## Ag2Cu3F8 [No. 12], (110)-oriented surface, 15.3 Å film
PBEsol results
γ_surf: 0.20 J/m²